Calculated properties

At the rev-vdW-DF2 level, HfMn4As2 (space group #136) (remark: doubtful: it includes the strain energy of another functional's geometry) shows a ΔH_f of -0.37 eV atom⁻¹. At the r2SCAN meta-GGA level, a substitutional selenium impurity at the sulfur site (SeS) in ordered Mg0.25Zn0.75S0.25Te0.75 (space group #38) (substituted fraction x = 1/4) shows an energy of substitution of -0.07 eV. At the vdW-DF3-opt1 level, ordered Sn0.4Ge0.2Si0.4 (space group #12) (remark: doubtful: it includes the strain energy of another functional's geometry) shows a ΔH_f of 0.10 eV atom⁻¹. According to DFT (PBEsol), a substitutional germanium impurity at the gallium site (GeGa) in FeCo5Ga2 (space group #139) (substituted fraction x = 1/8) has an electronic density of states near the Fermi level (within about 0.4 eV) of 0.877 states/eV per atom, a spin polarization ratio near the Fermi energy of -52.93 %, a net spin magnetic moment per cell of 36.03 μ_B and a highest spin magnetic moment among all atomic sites of 2.743 μ_B. According to r2SCAN+SOC, a neutral gallium vacancy defect (VGa) (site 2 of 6) in Ga6N5As (space group #8) (24-atom cell, μ_i = μ_i(pure element)) (remark: doubtful: it includes the strain energy of another functional's geometry) has an E_form of 2.03 eV. At the DFT (PBEsol) level, a substitutional molybdenum impurity at the indium site (MoIn) in InAs (substituted fraction x = 1/16) (remark: doubtful) shows an energy of substitution of 2.47 eV. According to optB88-vdW, the (100) surface of LaPtPdAl2 (space group #129) (film thickness 8.7 Å) (remark: doubtful: it includes the strain energy of another functional's geometry) has a γ_surf of 1.37 J m⁻². At the HSE06 hybrid DFT level, a substitutional copper impurity at the iron site (CuFe) in Fe2MnSnN (space group #123) (substituted fraction x = 1/12) (remark: doubtful: the cell isn't fully relaxed) shows an electronic density of states near the Fermi level (within about 0.4 eV) of 0.340 states/eV per atom, a spin polarization ratio near the Fermi energy of 6.22 %, a net spin magnetic moment per cell of 56.28 μ_B and a highest spin magnetic moment among all atomic sites of 3.818 μ_B.